Relaxed structures from a DFT study of interstitial K in MgZnSe2 (P-4m2)

They can include metastable forms and reference structures, such as a clean host or a free molecule. Learned potentials proposed many of the starting structures, and made any amorphous part.

A periodic cell (KMg12Se24Zn12, charge +1), relaxed in r2SCAN+rVV10:
49
Lattice="-4.0806 -8.1612 -5.8158 4.0806 -8.1612 5.8158 -8.1612 4.0806 5.8158" pbc="T T T"
K -2.143 -7.462 -2.871
Zn -6.103 -6.056 -2.914
Se -2.25 -12.688 -1.738
Se -5.929 -8.127 -1.563
Se -1.944 -4.204 -1.48
Se -6.079 -4.084 -1.475
Se -1.933 -9.451 -0.808
Mg -0.37 -11.891 -0.281
Mg -8.041 -8.084 -0.08
Mg -8.177 -3.963 -0.073
Mg -4.098 -12.189 -0.027
Mg -4.034 -4.07 0.01
Mg -4.044 -8.363 0.19
Se -0.152 -14.048 1.263
Se -0.035 -6.215 1.336
Se -8.214 -1.778 1.344
Se -4.06 -6.157 1.471
Se -8.224 -6.039 1.475
Se -4.09 -2.012 1.504
Se 0.016 -1.987 1.494
Se 0.244 -10.397 1.725
Se -4.168 -10.328 1.747
Zn -10.227 -6.575 2.834
Zn -6.137 -6.078 2.811
Zn -1.993 -6.088 2.811
Zn -6.164 -1.913 2.84
Zn -1.982 -10.253 2.919
Zn -2.041 -2.017 2.881
Zn -6.25 -10.169 2.99
Se -1.953 -8.131 4.161
Se -2.036 -4.072 4.215
Se -6.18 -4.013 4.163
Se -6.03 0.077 4.236
Se -6.166 -12.235 4.298
Se 2.037 -8.233 4.279
Se -6.267 -8.053 4.278
Mg -4.036 -7.979 5.543
Mg -4.101 -4.025 5.684
Mg -0.011 -8.134 5.8
Mg -8.013 0.011 5.799
Mg -8.003 -4.317 5.913
Se -4.061 -2.012 7.225
Se -4.022 -6.065 7.258
Se 0.046 -6.095 7.316
Zn -6.333 -8.75 7.777
Zn -6.143 -2.343 8.465
Zn -1.987 -6.058 8.655
Zn -5.863 -6.171 8.88
Mg -4.115 -4.019 11.576

A periodic cell (KMg12Se24Zn12, charge -1), relaxed in r2SCAN+rVV10:
49
Lattice="-4.0806 -8.1612 -5.8158 4.0806 -8.1612 5.8158 -8.1612 4.0806 5.8158" pbc="T T T"
Zn -6.216 -6.158 -2.978
Se -2.11 -12.532 -1.674
Se -6.065 -4.132 -1.592
Se -6.036 -8.157 -1.517
Se -1.966 -4.138 -1.434
Se -1.998 -9.131 -0.943
Mg -8.075 -4.051 -0.101
Mg -4.039 -12.243 -0.03
Mg -8.108 -8.159 -0.024
Mg -4.043 -4.026 -0.04
Mg -4.094 -8.289 0.135
Se -0.314 -14.206 1.3
Se -7.736 -2.048 1.318
Se -0.025 -6.171 1.406
Se -8.19 -6.081 1.45
Se -4.037 -6.107 1.438
Se -3.926 -2.01 1.516
Se 0.08 -1.983 1.502
Se -4.199 -10.322 1.643
Se 0.005 -10.265 1.686
Zn -6.106 -6.071 2.755
Zn -2.014 -6.138 2.848
Zn -6.256 -10.241 2.922
Zn -2.104 -10.18 2.936
Zn -10.171 -6.403 2.867
K -10.153 -2.963 2.897
Zn -5.948 -2.026 2.887
Zn -1.927 -2.024 2.901
Se -6.212 -8.092 4.077
Se 1.943 -8.263 4.242
Se -6.091 -4.099 4.246
Se -1.98 -4.089 4.224
Se -2.137 -8.111 4.272
Se -6.054 0.018 4.277
Se -6.168 -12.214 4.371
Mg -8.269 -8.013 5.647
Mg -4.017 -4.119 5.738
Mg -0.09 -8.156 5.795
Mg -4.242 -8.139 5.789
Mg 3.948 -8.127 5.754
Mg -8.084 0.03 5.809
Mg -8.041 -4.234 5.893
Se -4.121 -2.088 7.246
Se -4.018 -6.073 7.343
Se -0.092 -6.119 7.32
Zn -6.269 -8.516 7.434
Zn -6.168 -2.263 8.592
Zn -6.043 -6.239 8.775
Zn -2.047 -6.059 8.752

A periodic cell (KMg24Se48Zn24, charge +1), relaxed in r2SCAN+rVV10:
97
Lattice="0 8.1612 11.6317 8.1612 -12.2419 0 8.1612 12.2419 0" pbc="T T T"
Mg 8.166 -8.166 0.007
Mg 8.2 -4.089 0.017
Mg 12.248 -4.07 0.007
Mg 8.201 0.011 0.016
Mg 12.249 -0.019 0.001
Mg 16.302 0.015 0.03
Mg 8.163 4.078 0.002
Mg 8.14 8.157 0.027
Mg 4.093 -4.356 0.182
Mg 4.09 0.287 0.183
Se 8.176 -10.192 1.544
Se 8.166 -6.129 1.533
Se 4.088 -2.028 1.537
Se 8.16 -2.037 1.519
Se 12.247 -2.042 1.53
Se 8.178 2.046 1.534
Se 12.257 1.995 1.532
Se 8.161 6.111 1.533
Se 4.083 6.155 1.546
Se 8.176 10.207 1.529
Se 12.245 5.925 1.646
Se 4.097 2.235 1.666
Zn 10.204 -6.115 2.909
Zn 6.142 -2.03 2.919
Zn 10.205 -2.036 2.897
Zn 10.224 2.016 2.902
Zn 14.289 2.023 2.906
Zn 6.123 6.126 2.911
Zn 6.125 10.207 2.902
Zn 10.197 10.213 2.923
Zn 6.171 -6.155 2.957
Zn 2.009 2.07 2.977
Zn 6.194 2.069 2.967
Zn 10.153 6.085 2.957
Se 6.107 -4.08 4.27
Se 10.196 -4.072 4.278
Se 2.057 0.006 4.301
Se 6.133 0.006 4.295
Se 10.213 -0.013 4.288
Se 14.293 -0.009 4.291
Se 10.217 4.041 4.299
Se 14.285 4.044 4.305
Se 2.035 4.112 4.323
Se 6.146 4.111 4.323
Se 6.127 8.169 4.281
Se 10.225 8.161 4.27
Mg 8.15 -4.031 5.77
Mg 4.096 0.003 5.829
Mg 8.18 -0.007 5.811
Mg 12.252 0.003 5.811
Mg 8.191 4.027 5.806
Mg 4.09 4.054 5.807
Mg 12.249 4.066 5.827
Mg 4.08 8.204 5.776
Mg 8.178 8.219 5.763
Mg 12.246 8.169 5.819
Mg 8.166 12.248 5.811
Mg 8.15 16.274 5.808
Se 8.018 -6.109 7.249
Se 8.327 6.134 7.239
Se 8.161 -2.038 7.341
Se 8.173 2.02 7.349
Se 12.248 2.031 7.349
Se 4.086 6.137 7.277
Se 12.255 6.121 7.33
Se 4.085 10.206 7.345
Se 8.171 10.21 7.334
Se 12.249 10.203 7.343
Se 4.089 2.04 7.36
Se 8.164 14.27 7.355
Zn 6.364 6.139 8.538
Zn 1.809 6.135 8.565
Zn 6.123 -2.051 8.723
Zn 10.198 -1.999 8.702
Zn 6.141 1.994 8.713
Zn 10.212 2.042 8.721
Zn 10.208 10.195 8.712
Zn 6.135 10.252 8.699
Zn 10.198 14.242 8.715
Zn 6.121 14.288 8.725
Zn 10.275 6.123 8.759
Zn 14.229 6.123 8.764
Se 6.13 -0.02 10.109
Se 10.204 0.011 10.109
Se 6.165 4.036 10.104
Se 10.215 4.08 10.105
Se 14.287 4.08 10.113
Se 2.018 8.215 10.115
Se 6.165 8.219 10.104
Se 10.215 8.163 10.104
Se 14.29 8.161 10.114
Se 10.201 12.222 10.105
Se 6.125 12.256 10.111
Se 10.177 16.281 10.111
K 4.097 6.124 10.213
Mg 12.244 12.154 11.61
Mg 4.083 12.322 11.618

A periodic cell (KMg24Se48Zn24, charge -1), relaxed in r2SCAN+rVV10:
97
Lattice="0 8.1612 11.6317 8.1612 -12.2419 0 8.1612 12.2419 0" pbc="T T T"
Mg 4.079 -4.072 0.004
Mg 8.163 0.009 0.012
Mg 12.235 0.003 0.006
Mg 3.892 4.112 0.015
Mg 8.169 8.176 0.012
Se 4.644 1.986 1.153
Se 7.777 -10.197 1.307
Se 8.141 -6.041 1.533
Se 8.155 -2.026 1.537
Se 12.251 -2.023 1.54
Se 8.286 2.046 1.514
Se 12.18 2.045 1.501
Se 8.173 6.102 1.488
Se 12.245 6.107 1.492
Se 4.123 6.224 1.531
Se 4.028 -2.039 1.558
Se 8.208 10.211 1.568
Zn 1.973 3.731 1.825
K 2.163 0.801 2.292
Zn 10.205 5.965 2.846
Zn 6.113 -6.1 2.884
Zn 10.23 -5.999 2.935
Zn 6.104 -2.028 2.91
Zn 10.203 -2.014 2.915
Zn 6.256 2.03 2.889
Zn 10.235 1.977 2.917
Zn 14.176 2.034 2.909
Zn 6.152 6.155 2.885
Zn 6.134 10.219 2.925
Zn 10.196 9.919 3.058
Se 6.111 4.094 4.242
Se 6.089 -4.067 4.294
Se 10.2 -4.007 4.333
Se 6.114 0.005 4.304
Se 10.199 -0.021 4.332
Se 14.268 0.006 4.315
Se 10.214 4 4.282
Se 14.285 4.097 4.255
Se 2.032 4.162 4.327
Se 10.203 7.892 4.339
Se 6.154 8.175 4.303
Se 10.192 11.61 4.783
Mg 8.147 4.077 5.74
Mg 8.156 -8.141 5.792
Mg 8.129 -4.089 5.814
Mg 8.145 -0.02 5.837
Mg 4.076 4.081 5.779
Mg 12.255 4.1 5.771
Mg 4.106 8.143 5.814
Mg 4.144 -0.07 5.934
Mg 12.238 -0.025 5.851
Mg 8.171 8.185 5.857
Mg 12.235 8.174 5.854
Mg 8.083 12.185 5.927
Se 8.174 -6.118 7.344
Se 8.14 -2.072 7.346
Se 4.073 2.055 7.327
Se 8.116 2.072 7.282
Se 12.278 2.075 7.282
Se 4.08 6.103 7.332
Se 8.203 6.079 7.288
Se 12.233 6.097 7.326
Se 8.17 14.307 7.323
Se 4.096 10.16 7.351
Se 12.292 10.146 7.46
Se 8.099 10.158 7.459
Zn 10.199 2.084 8.582
Zn 6.163 6.045 8.628
Zn 10.197 -2.071 8.686
Zn 6.107 2.042 8.708
Zn 2.046 6.141 8.743
Zn 10.203 6.108 8.724
Zn 14.275 6.075 8.674
Zn 10.194 10.195 8.75
Zn 6.136 14.281 8.702
Zn 10.201 14.282 8.714
Zn 6.156 -2.049 8.806
Zn 6.075 10.215 8.819
Se 10.189 0.044 9.878
Se 6.231 8.054 9.996
Se 6.152 0.035 10.095
Se 2.043 4.087 10.106
Se 6.115 4.076 10.095
Se 10.202 4.063 10.084
Se 14.303 4.081 10.099
Se 10.2 8.13 10.114
Se 14.219 8.086 10.06
Se 6.032 12.302 10.103
Se 10.18 12.255 10.11
Se 2.042 8.168 10.168
Mg 4.251 8.057 11.489
Mg 8.269 0.053 11.572
Mg 8.161 4.119 11.611
Mg 12.253 4.126 11.602
Mg 16.197 8.122 11.569
Mg 8.091 12.22 11.594
Mg 12.258 12.233 11.597

A periodic cell (KMg24Se48Zn24, atomic moments summing to 0.5 μB), relaxed in r2SCAN+rVV10:
97
Lattice="0 8.1612 11.6317 8.1612 -12.2419 0 8.1612 12.2419 0" pbc="T T T"
Mg 4.065 -4.08 0.036
Mg 12.262 -4.071 0.001
Mg 12.26 -0.054 0.037
Mg 4.08 -0.028 0.012
Mg 8.151 -0.046 0.036
Mg 8.178 8.161 0.038
Mg 8.179 12.208 0
Se 7.993 -10.112 1.346
Se 4.225 2.111 1.386
Se 8.173 2.006 1.527
Se 12.217 1.999 1.53
Se 8.166 6.074 1.505
Se 12.25 6.075 1.503
Se 8.145 -6.068 1.55
Se 8.149 -2.064 1.577
Se 12.269 -2.07 1.579
Se 4.017 -2.044 1.61
Se 4.112 6.17 1.567
Se 8.247 10.2 1.612
Zn 1.998 3.551 1.841
Zn 10.209 5.853 2.848
Zn 6.097 -6.095 2.914
Zn 10.206 -6.03 2.935
Zn 10.207 -2.079 2.934
Zn 6.098 -2.043 2.948
Zn 10.19 1.91 2.91
Zn 6.144 2.056 2.911
Zn 14.247 2.062 2.904
Zn 6.164 6.141 2.929
Zn 6.16 10.193 2.945
K 2.003 0.864 3.058
Zn 10.218 9.786 3.068
Se 6.08 -4.078 4.328
Se 10.205 -0.075 4.337
Se 6.056 0.009 4.318
Se 10.202 3.909 4.303
Se 2.034 4.09 4.278
Se 6.13 4.087 4.288
Se 14.278 4.091 4.279
Se 10.212 7.741 4.345
Se 6.176 8.161 4.335
Se 6.204 12.254 4.308
Se 10.204 -4.071 4.359
Se 10.205 11.129 5.089
Mg 8.128 -4.114 5.842
Mg 8.13 -0.035 5.826
Mg 12.286 -0.033 5.814
Mg 4.083 4.058 5.789
Mg 8.164 4.064 5.811
Mg 12.246 4.064 5.802
Mg 16.31 4.058 5.797
Mg 4.118 8.128 5.838
Mg 8.213 8.146 5.881
Mg 12.208 8.142 5.879
Mg 4.163 -0.198 6.044
Mg 8.085 12.047 6.046
Se 8.17 -6.166 7.345
Se 4.047 2.011 7.309
Se 8.14 2.027 7.322
Se 12.287 2.025 7.311
Se 4.081 6.077 7.345
Se 8.193 14.25 7.314
Se 8.154 -2.08 7.36
Se 8.169 6.07 7.372
Se 12.245 6.062 7.365
Se 4.109 10.167 7.352
Se 8.07 10.039 7.582
Se 12.348 10.034 7.575
Zn 10.22 2.046 8.643
Zn 10.215 -2.068 8.681
Zn 6.089 2.032 8.686
Zn 6.125 6.047 8.721
Zn 14.288 6.044 8.714
Zn 2.046 6.097 8.736
Zn 6.159 14.258 8.698
Zn 10.203 14.253 8.744
Zn 10.209 6.07 8.75
Zn 10.21 10.122 8.803
Zn 6.216 -2.136 8.873
Zn 6.037 10.104 8.873
Se 10.213 0.008 9.989
Se 6.106 0.01 10.074
Se 6.099 4.033 10.126
Se 10.209 4.028 10.118
Se 2.042 4.062 10.12
Se 2.052 8.149 10.109
Se 6.119 12.241 10.089
Se 10.198 12.213 10.121
Se 6.151 16.273 10.124
Se 6.098 8.031 10.172
Se 14.312 8.028 10.17
Se 10.204 8.073 10.179
Mg 8.168 0.133 11.511
Mg 8.154 4.106 11.625
Mg 8.136 12.201 11.616
Mg 12.255 12.195 11.623
Mg 4.066 12.355 11.558

A periodic cell (KMg12Se24Zn12, charge +1), relaxed in r2SCAN+rVV10:
49
Lattice="-4.0806 -8.1612 -5.8158 4.0806 -8.1612 5.8158 -8.1612 4.0806 5.8158" pbc="T T T"
Zn -2.215 -6.137 -2.968
Zn -1.972 -10.169 -2.8
Zn -6.183 -6.146 -2.847
Se -2.04 -12.229 -1.487
Se -6.125 -4.121 -1.461
Se -1.983 -4.064 -1.486
Se -6.144 -8.132 -1.418
Se -2.006 -8.136 -1.414
Mg -0.01 -16.288 0.004
Mg -8.212 -4.189 -0.036
Mg -4.032 -4.149 -0.03
Mg -4.057 -12.25 0.059
Mg -4.085 -8.172 0.063
Mg -8.168 -8.11 0.113
Mg 0 -8.363 0.256
Mg 0.059 -3.757 0.251
Se -8.146 -2.119 1.449
Se -0.1 -14.266 1.529
Se -3.9 -2.075 1.468
Se -4.073 -10.211 1.569
Se -8.121 -6.092 1.64
Se -4.053 -6.125 1.567
Se 0.016 -6.084 1.593
Se -0.001 -10.352 1.684
Se 0.014 -1.82 1.745
Zn -5.936 -2.64 2.46
Zn -6.124 -10.185 2.919
Zn -6.068 -6.249 2.948
Zn -2.089 -10.244 2.996
Zn -2.03 -6.128 2.957
Zn 2.061 -6.109 2.963
Zn -2.022 -2.019 3.093
Se -6.156 -12.183 4.3
Se -2.025 -8.176 4.311
Se 2.03 -8.153 4.321
Se -2.011 -4.097 4.345
Se -6.092 -8.212 4.358
Se -6.054 -4.237 4.357
K -7.928 -1.968 4.389
Se -6.079 0.241 4.457
Mg -8.159 -8.169 5.815
Mg -4.034 -8.15 5.844
Mg -0.009 -8.131 5.836
Mg -4.014 -4.082 5.891
Se -4.076 -6.132 7.38
Se -0.019 -6.127 7.383
Se -4.088 -2.032 7.379
Zn -6.073 -6.106 8.782
Zn -2.046 -6.056 8.773

A periodic cell (KMg12Se24Zn12, charge -1), relaxed in r2SCAN+rVV10:
49
Lattice="-4.0806 -8.1612 -5.8158 4.0806 -8.1612 5.8158 -8.1612 4.0806 5.8158" pbc="T T T"
Zn -6.212 -6.223 -3.01
Zn -2.015 -10.448 -2.872
Se -6.072 -4.172 -1.666
Se -2.076 -12.498 -1.595
Se -6.106 -8.184 -1.504
Se -1.979 -4.096 -1.438
Se -2.043 -8.996 -0.953
Mg -8.069 -4.091 -0.168
Mg -4.092 -4.019 -0.069
Mg -8.162 -8.147 -0.006
Mg -4.151 -8.25 0.112
Se -7.524 -2.055 1.131
Se -0.204 -14.292 1.413
Se -0.019 -6.169 1.429
Se -4.078 -6.081 1.425
Se -8.222 -6.057 1.464
Se -3.888 -2.028 1.516
Se 0.096 -2.028 1.531
Se -4.213 -10.31 1.607
Se 0.013 -10.301 1.675
Zn -6.13 -6.065 2.756
Zn -2.045 -6.128 2.819
K -9.816 -2.932 2.826
Zn -6.256 -10.253 2.898
Zn -2.121 -10.19 2.911
Zn -5.916 -2.024 2.885
Zn -1.911 -2.044 2.917
Zn 2.108 -10.223 3.003
Se -6.221 -8.103 4.052
Se -2.171 -8.101 4.221
Se -6.134 -4.085 4.242
Se -2.004 -4.107 4.234
Se 1.929 -8.21 4.3
Se -6.087 0.015 4.262
Se -6.189 -12.226 4.354
Mg -8.185 -8.146 5.711
Mg -4.054 -4.102 5.733
Mg -0.164 -8.189 5.792
Mg 3.961 -8.163 5.801
Mg -4.288 -8.143 5.782
Mg 0.015 -4.098 5.794
Mg -8.098 0.016 5.815
Mg -8.062 -4.245 5.924
Se -4.052 -6.059 7.337
Se -0.102 -6.145 7.309
Se -4.151 -2.08 7.257
Zn -6.223 -8.47 7.535
Zn -6.171 -2.212 8.637
Zn -2.064 -6.064 8.729

A periodic cell (KMg24Se48Zn24, charge -1), relaxed in r2SCAN+rVV10:
97
Lattice="0 8.1612 11.6317 8.1612 -12.2419 0 8.1612 12.2419 0" pbc="T T T"
Mg 4.07 -4.086 0.008
Mg 8.139 -0.022 0.026
Mg 12.254 -0.012 0.016
Mg 3.897 4.141 0.016
Mg 8.162 8.134 0.009
Mg 8.164 12.202 0.029
Se 4.608 1.994 1.148
Se 7.977 -10.221 1.43
Se 8.136 -6.053 1.53
Se 8.296 2.018 1.522
Se 12.225 2.031 1.508
Se 8.174 6.068 1.5
Se 12.239 6.088 1.494
Se 4.148 6.248 1.545
Se 4.015 -2.064 1.579
Se 8.133 -2.048 1.56
Se 12.239 -2.028 1.555
Se 8.182 10.155 1.57
Zn 1.96 3.855 1.792
Zn 6.105 -6.097 2.885
Zn 10.241 -5.943 2.918
Zn 6.083 -2.037 2.939
Zn 10.189 -2.012 2.922
Zn 6.25 2.031 2.867
Zn 10.263 1.963 2.925
Zn 14.243 2.015 2.887
Zn 10.207 5.928 2.861
Zn 6.166 6.158 2.91
Zn 6.124 10.2 2.936
K 2.399 1.28 3.043
Zn 10.164 9.903 3.007
Se 6.112 4.077 4.247
Se 6.073 -4.079 4.312
Se 6.048 0.011 4.314
Se 10.184 -0.025 4.344
Se 14.275 -0.008 4.32
Se 10.22 3.969 4.301
Se 14.284 4.084 4.251
Se 10.199 7.858 4.322
Se 6.165 8.168 4.329
Se 10.198 -3.992 4.352
Se 2.035 4.239 4.359
Se 10.156 11.365 4.919
Mg 8.12 -4.103 5.819
Mg 8.108 -0.02 5.826
Mg 12.237 -0.032 5.85
Mg 4.088 4.08 5.797
Mg 8.147 4.074 5.755
Mg 12.27 4.092 5.784
Mg 16.302 4.094 5.797
Mg 4.112 8.131 5.828
Mg 12.206 8.144 5.861
Mg 8.196 8.182 5.873
Mg 4.124 -0.181 6.011
Mg 8.045 12.115 5.981
Se 8.155 -6.131 7.347
Se 8.121 -2.075 7.333
Se 4.059 2.011 7.305
Se 8.114 2.058 7.288
Se 12.279 2.064 7.29
Se 4.088 6.09 7.344
Se 8.203 6.073 7.311
Se 8.169 14.281 7.309
Se 12.243 6.084 7.358
Se 4.107 10.155 7.351
Se 8.066 10.108 7.535
Se 12.31 10.059 7.536
Zn 10.199 -2.074 8.645
Zn 10.202 2.064 8.595
Zn 6.162 6.047 8.649
Zn 6.098 2.016 8.7
Zn 2.038 6.113 8.725
Zn 10.208 6.087 8.744
Zn 14.285 6.092 8.715
Zn 6.14 14.262 8.703
Zn 10.195 14.261 8.709
Zn 10.181 10.155 8.782
Zn 6.19 -2.105 8.851
Zn 6.041 10.167 8.884
Se 10.182 0.018 9.883
Se 6.14 0.007 10.103
Se 6.102 4.046 10.091
Se 10.198 4.043 10.099
Se 2.037 4.063 10.099
Se 14.299 4.063 10.095
Se 6.157 8.018 10.075
Se 2.036 8.153 10.103
Se 10.179 12.234 10.111
Se 6.034 12.291 10.119
Se 10.196 8.098 10.155
Se 14.303 8.067 10.155
Mg 8.246 0.017 11.562
Mg 8.142 4.11 11.611
Mg 12.258 4.137 11.605
Mg 4.134 8.053 11.559
Mg 8.094 12.194 11.604
Mg 12.251 12.217 11.602

A periodic cell (KMg12Se24Zn12, charge -1), relaxed in r2SCAN+rVV10:
49
Lattice="-4.0806 -8.1612 -5.8158 4.0806 -8.1612 5.8158 -8.1612 4.0806 5.8158" pbc="T T T"
Mg -4.102 -8.148 -5.763
Zn -2.177 -10.231 -2.862
Zn -6.111 -6.394 -2.796
Se -2.142 -8.073 -1.732
Se -6.155 -8.415 -1.526
Se -2.045 -4.07 -1.519
Se -2.125 -12.19 -1.377
Se -6.141 -4.805 -0.969
Mg -8.155 -8.172 0.038
Mg -4.075 -8.113 -0.049
Mg -0.232 -8.136 0.012
Mg -4.012 -4.164 0.109
Mg -8.242 -4.142 0.155
Se 0.569 -10.201 1.233
Se -4.427 -10.187 1.402
Se -0.079 -14.208 1.506
Se -0.078 -2.079 1.503
Se -8.169 -1.982 1.484
Se -4.12 -2.047 1.49
Se -0.014 -6.069 1.59
Se -8.299 -6.209 1.65
Se -4.097 -6.16 1.67
Zn -2.145 -8.545 1.795
K -1.875 -11.381 2.476
Zn -10.228 -1.949 2.797
Zn -6.282 -10.29 2.873
Zn -6.198 -6.079 2.938
Zn -2.11 -2.201 2.865
Zn -6.139 -2.03 2.886
Zn -2.047 -6.175 3.032
Zn 1.963 -6.042 3
Se -6.058 -8.221 4.186
Se 2.057 -8.139 4.319
Se -2.217 -4.142 4.314
Se -6.274 -4.01 4.279
Se -6.095 -0.004 4.294
Se -6.132 -12.25 4.364
Se -1.997 -8.229 4.39
Mg -8.036 -8.152 5.68
Mg -4.082 -8.097 5.79
Mg 0.031 -8.127 5.848
Mg -0.206 -4.072 5.807
Mg -8.146 -0.029 5.8
Mg -4.272 -4.084 5.855
Se -3.91 -6.097 7.373
Se 0.085 -6.082 7.389
Se -4.25 -2.044 7.378
Zn -5.937 -6.099 8.751
Zn -1.931 -6.11 8.775

A periodic cell (KMg24Se48Zn24, charge -1), relaxed in r2SCAN+rVV10:
97
Lattice="0 8.1612 11.6317 8.1612 -12.2419 0 8.1612 12.2419 0" pbc="T T T"
Mg 4.076 -4.086 0.008
Mg 8.143 -4.081 0.006
Mg 12.224 -0.016 0.01
Mg 8.158 12.229 0.007
Se 8.644 1.992 1.18
Se 3.737 2.029 1.311
Se 8.093 -10.212 1.503
Se 8.151 -6.153 1.488
Se 12.34 2.023 1.512
Se 12.238 6.081 1.486
Se 4.043 6.194 1.532
Se 8.198 6.214 1.536
Se 8.159 10.205 1.542
Se 4.116 -2.058 1.575
Se 8.094 -2.054 1.579
Se 12.211 -2.043 1.55
Zn 6.055 3.761 1.785
K 6.245 0.942 2.617
Zn 6.111 -6.314 2.843
Zn 10.176 -6.108 2.885
Zn 10.167 -2.044 2.944
Zn 1.948 2.021 2.885
Zn 10.305 2.014 2.873
Zn 14.299 1.95 2.919
Zn 10.223 6.14 2.886
Zn 6.131 6.223 2.933
Zn 6.108 10.204 2.913
Zn 10.201 10.197 2.93
Zn 6.095 -2.365 3.044
Se 10.184 4.073 4.236
Se 6.11 -4.397 4.333
Se 10.15 -4.089 4.311
Se 2.027 -0.006 4.309
Se 10.16 0.002 4.312
Se 14.265 -0.043 4.333
Se 14.281 3.969 4.284
Se 2.032 4.081 4.252
Se 6.103 4.122 4.317
Se 6.11 8.21 4.333
Se 10.233 8.157 4.308
Se 6.089 -0.812 4.893
Mg 12.215 4.076 5.74
Mg 8.168 -8.154 5.765
Mg 12.204 -0.033 5.83
Mg 4.064 4.077 5.783
Mg 8.15 4.064 5.767
Mg 4.039 8.136 5.812
Mg 8.181 8.125 5.811
Mg 8.152 12.207 5.842
Mg 8.127 -4.085 5.862
Mg 12.252 8.172 5.863
Mg 3.97 -0.106 5.959
Mg 8.211 -0.126 5.966
Se 8.149 -6.164 7.329
Se 4.074 2.04 7.314
Se 8.132 2.03 7.306
Se 12.191 2.061 7.269
Se 4.074 6.099 7.33
Se 8.153 6.08 7.321
Se 12.267 6.067 7.303
Se 8.182 10.147 7.337
Se 4.053 10.155 7.335
Se 8.194 14.307 7.277
Se 8.225 -2.143 7.495
Se 12.153 10.12 7.5
Zn 10.225 6.038 8.638
Zn 6.112 14.315 8.574
Zn 6.106 2.017 8.702
Zn 10.172 2.022 8.679
Zn 2.028 6.064 8.68
Zn 6.116 6.109 8.721
Zn 14.279 6.091 8.726
Zn 6.123 10.16 8.658
Zn 10.21 14.261 8.703
Zn 6.11 -2.074 8.756
Zn 10.259 -2.08 8.822
Zn 10.13 10.171 8.846
Se 6.103 12.272 9.864
Se 10.251 8.027 10.044
Se 6.094 -0.006 10.104
Se 10.226 0.022 10.084
Se 10.175 4.046 10.087
Se 14.271 4.046 10.082
Se 2.047 4.061 10.097
Se 6.109 4.064 10.095
Se 2.006 8.057 10.086
Se 6.114 8.149 10.121
Se 14.274 8.106 10.126
Se 10.11 12.28 10.107
Mg 8.255 8.057 11.533
Mg 8.175 -0.026 11.591
Mg 12.219 4.11 11.604
Mg 4.005 8.106 11.588
Mg 12.169 12.201 11.593
Mg 4.183 12.291 11.559
Mg 7.974 12.284 11.622
Mg 8.16 16.356 11.602

A periodic cell (KMg12Se24Zn12, charge -1), relaxed in r2SCAN+rVV10:
49
Lattice="-4.0806 -8.1612 -5.8158 4.0806 -8.1612 5.8158 -8.1612 4.0806 5.8158" pbc="T T T"
Zn -6.173 -6.088 -2.948
Zn -3.797 -10.179 -1.744
Se -6.078 -8.228 -1.722
Se -6.054 -3.992 -1.664
Se -2.048 -4.093 -1.518
Se -1.982 -8.042 -1.429
Se -2.045 -12.84 -1.074
Mg -8.077 -3.987 -0.119
Mg -4.103 -8.189 0.027
Mg 0.018 -8.094 0.037
Mg -0.023 -4.16 0
Mg -4.121 -4.135 -0.027
Mg -4.151 -12.046 0.071
Mg -0.041 -0.038 0.071
Mg 0.028 -12.352 0.178
Se -7.322 -6.099 0.932
Se 0.01 -10.174 1.487
Se -3.829 -6.123 1.535
Se -4.187 -2.055 1.454
Se -0.06 -2.135 1.452
Se -8.179 -2.013 1.487
Se 0.059 -14.378 1.644
Se 0.136 -6.12 1.61
Se -4.147 -10.094 1.755
Zn -2.151 -2.159 2.763
Zn 2.013 -10.278 2.906
Zn -1.993 -10.097 2.892
K -9.34 -6.578 2.92
Zn -5.86 -6.059 2.864
Zn -6.163 -2.025 2.887
Zn -1.89 -6.121 2.974
Zn -10.144 -2.046 2.979
Zn -6.165 -10.151 3.065
Se 2.038 -8.331 4.33
Se -6.186 -8.042 4.34
Se -6.134 -4.058 4.274
Se -2.145 -4.106 4.319
Se -6.125 -0.023 4.322
Se -6.161 -12.238 4.372
Se -1.999 -8.128 4.352
Mg -3.957 -0.071 5.663
Mg -4.087 -8.111 5.803
Mg 0.025 -8.076 5.874
Mg -4.139 -4.059 5.864
Se -4.098 -6.108 7.372
Se -0.108 -6.036 7.395
Se -4.054 -1.986 7.379
Zn -2.081 -6.119 8.796
Zn -6.033 -2.211 8.825
